Simulation summary

1. Ba4Ag3 (I-43d): PBE density 5.15 g/cm³, energy above competing phases 28 meV/atom, cohesive energy 2.38 eV/atom, states at Fermi level 1.00 per eV per atom
2. NiSbTe (P3m1): r2SCAN+rVV10 density 7.67 g/cm³, energy above competing phases 46 meV/atom, cohesive energy 3.60 eV/atom, states at Fermi level 0.36 per eV per atom
3. TiVGaC (P-6m2): r²SCAN density 5.96 g/cm³, energy above competing phases 5 meV/atom, cohesive energy 5.67 eV/atom, states at Fermi level 0.46 per eV per atom
4. LaAlH6 (R-3m): r²SCAN density 3.69 g/cm³, energy above competing phases -52 meV/atom, cohesive energy 3.12 eV/atom
5. pyrochlore Lu2Ti2O7 (Fd-3m): r²SCAN density 7.41 g/cm³, energy above competing phases 19 meV/atom, cohesive energy 7.04 eV/atom [experimental value: density 7290 kg/m³]
6. Zr5Te6 (Pm): r2SCAN+D4 density 7.03 g/cm³, energy above competing phases 45 meV/atom, states at Fermi level 0.42 per eV per atom
7. SbTeI (C2/m): r2SCAN+rVV10 density 5.83 g/cm³, energy above competing phases -27 meV/atom, cohesive energy 2.51 eV/atom [experimental value: SbTeI (orthorhombic): density 5.96 g/cm³ (X-ray density)]
8. TiRh5Ir4 (R-3m): r²SCAN density 15.79 g/cm³, cohesive energy 6.35 eV/atom, states at Fermi level 0.736 per eV per atom
9. Li2MoO4 (I-4): r²SCAN density 3.10 g/cm³, energy above competing phases 53 meV/atom, cohesive energy 5.15 eV/atom [experimental value: Li2MoO4 (R-3): density 3.03 g/cm³ (single crystal)]
10. Ta2WH2 (I4/mmm): r²SCAN density 15.85 g/cm³, cohesive energy 5.85 eV/atom, states at Fermi level 0.19 per eV per atom
11. Zr2BeN (Cmcm): r2SCAN+rVV10 density 6.13 g/cm³, energy above competing phases 83 meV/atom, cohesive energy 6.22 eV/atom, states at Fermi level 0.37 per eV per atom
12. HfAuSn (P6_3mc): r²SCAN density 13.20 g/cm³, energy above competing phases 139 meV/atom, cohesive energy 4.66 eV/atom, states at Fermi level 0.29 per eV per atom
13. schiavinatoite (NbBO4): r²SCAN density 5.23 g/cm³, cohesive energy 6.80 eV/atom [experimental value: density 5.27 g/cm³ (zircon type, X-ray density)]
14. ThTe2 (Immm): r2SCAN+rVV10 density 8.43 g/cm³, energy above competing phases 10 meV/atom, cohesive energy 5.20 eV/atom, states at Fermi level 0.22 per eV per atom
15. NaSrCu2P2 (Pnnm): r²SCAN density 4.19 g/cm³, energy above competing phases 10 meV/atom, cohesive energy 3.58 eV/atom, states at Fermi level 0.20 per eV per atom
16. CaPt (Cmcm): r²SCAN density 8.57 g/cm³, cohesive energy 4.82 eV/atom, states at Fermi level 0.13 per eV per atom